Calculated properties

Q: What does DFT-HSE06 give for FeAgO4 (I-4, No. 82) (+1.6% biaxial strain in the (100) plane) (remark: doubtful)?
A: The calculated Eg is 0.63 eV.

Q: What does DFT-HSE06 give for Na2CdBr4 (Cmmm, No. 65) (-1.5% uniaxial strain along [001])?
A: The mean atomic volume is 29.9 Å3/atom.

Task: estimate the DFT-r2SCAN result for Ba5TaSb3O15 (P3m1, No. 156).
Answer: ρ_calc 7.083 g/cm^3, ⟨dNN⟩ 2.101 angstrom, length of lattice vector a 5.799 angstrom, unit cell dimension c 11.86 angstrom and mean distance between the Ba site and its first-shell neighbors 2.756 angstrom

Q: What does DFT-r2SCAN give for MoPtB2 (Pnma, No. 62)?
A: The E_f is -0.27 eV/atom.